Computed values

amorphous InGaZnO₄, O atom (bonded to 1 In, 1 Ga and 1 Zn; 3.60 Å from the defect) at interstitial H (charge -1; as a hydroxyl; nearest metals Zn at 2.3 Å, Ga at 2.5 Å, Zn at 2.8 Å, Ga at 2.9 Å and Ga at 3.2 Å); HSE06 on r2SCAN geometries (remark: such values missed their lab check; a learned potential made the glass; it may ionize in a larger cell; metals trap two of the electrons, and in HSE06 such forms are almost never as stable as charge +1; includes a lasting rearrangement of the glass); oxygen-17 quadrupolar coupling C_Q: -3.45 MHz